First-principles data

| Formula | Space group | Theory | Result |
|---|---|---|---|
| Li2SrSiO4 | P3_121 | r2SCAN meta-GGA | hydrostatic charge constant (dh) 0.0 pC/N; max. piezoelectric shear coefficient d_shear 3.5 pC/N; maximum thickness-shear electromechanical coupling coefficient k² 0.9 % |
| PbHfO3 | R3c | r2SCAN meta-GGA | hydrostatic charge constant (dh) 44.7 pC/N; minimum principal converse piezoelectric coefficient d with the field along the polar axis 9.2 pC/N; max. piezoelectric shear coefficient d_shear 83.3 pC/N; maximum thickness-shear electromechanical coupling coefficient k² 35.1 % |